[DFT-PBEsol] low-cristobalite SiO2(101) (single-silanol coverage: 4.9 nm⁻²), band of the antisymmetric C-H stretch of CH3 bonded to C (2 modes per cell) at the reacting site before the step O-Ru(EtCp)* + N2H4 → O-Ru(NHNH2)* + EtCpH (earlier: Ru(EtCp)(dmpd) binds at O-H and loses dmpd as Hdmpd; dmpd = 2,4-dimethylpentadienyl), 1.6 nm² per periodic cell (remark: such values missed their lab check in r2SCAN+rVV10; another conformer than in r2SCAN+rVV10): harmonic wavenumber (intensity-weighted mean) = 3033 cm-1